{"compound": "Ta2Pd3Se8", "space_group": "Pbam, No. 55", "system": "Ta(i) center", "method": "r2SCAN with HSE06 band edges", "remark": "further charges may be stable", "number of unpaired electrons in the +4 charge state": 1, "number of unpaired electrons in the +3 charge state": 2, "number of unpaired electrons in the +2 charge state": 3}
{"compound": "CoAsS", "space_group": "Pmn2_1, No. 31", "system": "V(Co) center", "method": "r2SCAN with HSE06 band edges", "remark": "further charges may be stable", "number of unpaired electrons in the -1 charge state": 2, "number of unpaired electrons in the -2 charge state": 1}
{"compound": "pseudocubic Si3P4", "space_group": "P-43m, No. 215", "system": "B(Si) center", "method": "r2SCAN with HSE06 band edges", "remark": "further charges may be stable", "number of unpaired electrons in the 0 charge state": 1, "number of unpaired electrons in the -1 charge state": 0.00}
{"compound": "Ba4SeS3", "space_group": "Cmmm", "system": "interstitial Se", "method": "r2SCAN+rVV10 with HSE06 band edges", "number of unpaired electrons in the +2 charge state": 0.00, "number of unpaired electrons in the +1 charge state": 1, "number of unpaired electrons in the 0 charge state": 0.00, "number of unpaired electrons in the -2 charge state": 0.00}
{"compound": "chalcopyrite MgGeSb2", "system": "Eu(Mg) center", "method": "r2SCAN+rVV10 with HSE06 band edges", "number of unpaired electrons in the +1 charge state": 6, "number of unpaired electrons in the 0 charge state": 7}
{"compound": "RuPS", "space_group": "P2_1/c, No. 14", "system": "Cl(S) center", "method": "r2SCAN with HSE06 band edges", "number of unpaired electrons in the +1 charge state": 0.00, "number of unpaired electrons in the 0 charge state": 1, "number of unpaired electrons in the -1 charge state": 0.00}
{"compound": "ordered TiPtSn0.5Si0.5", "space_group": "Pm, No. 6", "system": "V(Si) center, site 1a at 0.25 0 0.24", "method": "r2SCAN with HSE06 band edges", "remark": "further charges may be stable", "number of unpaired electrons in the +1 charge state": 1, "number of unpaired electrons in the 0 charge state": 2, "number of unpaired electrons in the -3 charge state": 1, "number of unpaired electrons in the -4 charge state": 0.00}
{"compound": "LiGaSi2O6 clinopyroxene", "space_group": "C2/c, No. 15", "system": "Li(Ga) center", "method": "r2SCAN with HSE06 band edges", "remark": "The perfect crystal gains by a distortion that a defect or a carrier set off in another calculation, so it is probably unstable at 0 K, and these numbers are for the undistorted form", "number of unpaired electrons in the +1 charge state": 1, "number of unpaired electrons in the -1 charge state": 1, "number of unpaired electrons in the -2 charge state": 0.00}
{"compound": "Ba2Hf3O8", "space_group": "C2/m, No. 12", "system": "Al(Hf) center, site 4h at 0 0.26 0.5", "method": "r2SCAN with HSE06 band edges", "number of unpaired electrons in the +2 charge state": 1, "number of unpaired electrons in the +1 charge state": 0.00, "number of unpaired electrons in the 0 charge state": 1, "number of unpaired electrons in the -1 charge state": 0.00}
{"compound": "SnGeO4", "space_group": "Cmmm", "system": "O vacancy, site 4i at 0 0.32 0", "method": "r2SCAN with HSE06 band edges", "number of unpaired electrons in the +2 charge state": 0.00, "number of unpaired electrons in the +1 charge state": 1, "number of unpaired electrons in the 0 charge state": 0.00}
{"compound": "Na6MgS4", "space_group": "P6_3mc, No. 186", "system": "vanadium substituting for magnesium", "method": "r2SCAN with HSE06 band edges", "number of unpaired electrons in the +3 charge state": 0.00, "number of unpaired electrons in the +2 charge state": 1, "number of unpaired electrons in the +1 charge state": 2, "number of unpaired electrons in the 0 charge state": 3}
{"compound": "chalcopyrite AgGaS2", "space_group": "I-42d", "system": "interstitial S", "method": "r2SCAN with HSE06 band edges", "number of unpaired electrons in the +1 charge state": 1, "number of unpaired electrons in the 0 charge state": 0.00}
{"compound": "PdSe2O5", "space_group": "C2/c, No. 15", "system": "Mn(Pd) center", "method": "r2SCAN+rVV10 with HSE06 band edges", "number of unpaired electrons in the +1 charge state": 4, "number of unpaired electrons in the 0 charge state": 5}
{"compound": "BiZn2VO6", "space_group": "P-1, No. 2", "system": "Va(Zn) center, site 2i at 0.28 0.91 0.59", "method": "r2SCAN with HSE06 band edges", "remark": "further charges may be stable", "number of unpaired electrons in the +2 charge state": 2, "number of unpaired electrons in the -1 charge state": 1, "number of unpaired electrons in the -2 charge state": 0.00}
{"compound": "Lu3AlO6", "space_group": "Cmc2_1, No. 36", "system": "Zr(Lu) center, site 4a at 0 0.1 0", "method": "r2SCAN with HSE06 band edges", "remark": "further charges may be stable", "number of unpaired electrons in the +1 charge state": 0.00, "number of unpaired electrons in the 0 charge state": 1}
{"compound": "Ca6Bi2AsP", "space_group": "P21/c", "system": "Bi vacancy", "method": "r2SCAN+rVV10 with HSE06 band edges", "number of unpaired electrons in the +3 charge state": 0.00, "number of unpaired electrons in the +2 charge state": 1, "number of unpaired electrons in the +1 charge state": 0.00, "number of unpaired electrons in the 0 charge state": 1}